{"formula": "CH₃CH(CH₃)OH adsorbed on a (0001) ruthenium surface already carrying 1.9 ethylcyclopentadienyl ligands per square nanometer", "case": "simulation cell of 1.59 nm² in the surface plane", "xc": "rev-vdW-DF2", "net QTAIM charge on the adsorbate [e]": -0.05, "ΔΦ (after minus before adsorption) [eV]": -0.26, "upper end of the adsorbate's harmonic vibrational spectrum [cm-1]": 3244}
{"formula": "OBO on the (321) surface of molybdenum", "xc": "rev-vdW-DF2", "net QTAIM charge on the adsorbate [e]": -1.39, "adsorption-induced work function change at a coverage of one adsorbate per 1.11 nm² [eV]": 0.22, "upper end of the adsorbate's harmonic vibrational spectrum [cm-1]": 1172}
{"formula": "HCl adsorbate on a clean amorphous HfO₂ substrate", "case": "molecular adsorption, coverage 0.84 nm⁻²", "xc": "r2SCAN+rVV10", "remark": "one small patch, and a learned potential made the glass; at best metastable, as a reacted form is lower in r2SCAN+rVV10", "net atoms-in-molecules (Bader) charge on the adsorbate [e]": 0.04, "adsorption-induced vacuum level shift [eV]": -0.29}
{"formula": "cyclo[CCHCHCHCHCH] adsorbed on Si-terminated tetragonal MoSi2(112)", "xc": "rev-vdW-DF2", "net QTAIM charge on the adsorbate [e]": -0.68, "adsorption-induced work function change at a coverage of one adsorbate per 1.24 nm² [eV]": -0.27, "upper end of the adsorbate's harmonic vibrational spectrum [cm-1]": 3098}
{"formula": "NbCl₅ adsorbed on a bare NiAl(110) slab", "case": "molecular adsorption, coverage 1.08 nm⁻²", "xc": "r2SCAN+rVV10", "net atoms-in-molecules (Bader) charge on the adsorbate [e]": -1.64, "change in surface work function due to the adsorbate [eV]": 0.84, "absolute Hirshfeld spin moment of the adsorbate [Bohr magnetons]": 1.05}
{"formula": "CCHCHC/IrAl(110) with mixed Al/Ir termination", "xc": "rev-vdW-DF2", "net QTAIM charge on the adsorbate [e]": -1.41, "adsorption-induced work function change at a coverage of one adsorbate per 1.02 nm² [eV]": -0.44, "upper end of the adsorbate's harmonic vibrational spectrum [cm-1]": 3048}
{"formula": "CH₃C on the (111) surface of platinum", "xc": "rev-vdW-DF2", "net QTAIM charge on the adsorbate [e]": -0.03, "adsorption-induced work function change at a coverage of one adsorbate per 1.29 nm² [eV]": -0.47, "upper end of the adsorbate's harmonic vibrational spectrum [cm-1]": 2996}
{"formula": "SiMeCl3 adsorbed on α-cristobalite SiO2(101) with 4.9 single silanols per nm²", "case": "molecular adsorption, coverage 0.61 nm⁻²", "xc": "r2SCAN+rVV10", "net atoms-in-molecules (Bader) charge on the adsorbate [e]": 0.03, "adsorption-induced vacuum level shift [eV]": -0.05}
{"formula": "Ti(N(CH3)2)2(C2H5)Cl adsorbed on Al-terminated Al3Ti(110)", "xc": "rev-vdW-DF2", "net QTAIM charge on the adsorbate [e]": -1.51, "adsorption-induced work function change at a coverage of one adsorbate per 1.87 nm² [eV]": -0.56, "upper end of the adsorbate's harmonic vibrational spectrum [cm-1]": 3055}
{"formula": "CH₃CHCH₂ on CO-precovered Rh(111) (9.9 CO/nm²)", "case": "simulation cell of 1.01 nm² in the surface plane", "xc": "rev-vdW-DF2", "net QTAIM charge on the adsorbate [e]": 0.26, "ΔΦ (after minus before adsorption) [eV]": -0.40, "upper end of the adsorbate's harmonic vibrational spectrum [cm-1]": 3207}
{"formula": "atomic Ta adsorbed on N-terminated ε-TaN(10-11)", "xc": "rev-vdW-DF2", "net QTAIM charge on the adsorbate [e]": 0.81, "adsorption-induced work function change at a coverage of one adsorbate per 1.12 nm² [eV]": -0.44, "upper end of the adsorbate's harmonic vibrational spectrum [cm-1]": 183}
{"formula": "Mn₂(CO)₁₀ adsorbed on the hydroxylated (0001) surface of α-Al₂O₃, with 15.3 bridging OH groups per nm²", "case": "molecular adsorption, coverage 0.73 nm⁻²", "xc": "r2SCAN+rVV10", "net atoms-in-molecules (Bader) charge on the adsorbate [e]": -0.02, "adsorption-induced vacuum level shift [eV]": 0.10}
{"formula": "tricarbonyl(1,3-cyclohexadiene)ruthenium adsorbed on TiN(111), with a full layer of O in the places of the next N", "case": "molecular adsorption, coverage 1.08 nm⁻²", "xc": "r2SCAN+rVV10", "remark": "an idealized termination", "net atoms-in-molecules (Bader) charge on the adsorbate [e]": 0.06, "change in surface work function due to the adsorbate [eV]": -0.21}
{"formula": "Mo(OH)Cl₂ adsorbate on the mixed molybdenum/nitrogen termination of beta-Mo₂N(001)", "xc": "rev-vdW-DF2", "remark": "some starts fell apart, so it may be short-lived", "net QTAIM charge on the adsorbate [e]": -0.97, "adsorption-induced work function change at a coverage of one adsorbate per 1.08 nm² [eV]": 0.21, "upper end of the adsorbate's harmonic vibrational spectrum [cm-1]": 3546}
{"formula": "Al(CH₃)F adsorbed on the Al-terminated Al₃Ta(110) surface", "xc": "rev-vdW-DF2", "net QTAIM charge on the adsorbate [e]": -0.30, "adsorption-induced work function change at a coverage of one adsorbate per 1.4 nm² [eV]": 0.01, "upper end of the adsorbate's harmonic vibrational spectrum [cm-1]": 3007}
{"formula": "CdMe2 adsorbed on bare Cu(111)", "case": "molecular adsorption, coverage 1.14 nm⁻²", "xc": "r2SCAN+rVV10", "remark": "at best metastable, as a reacted form is lower in r2SCAN+rVV10", "net atoms-in-molecules (Bader) charge on the adsorbate [e]": -0.03, "change in surface work function due to the adsorbate [eV]": -0.40}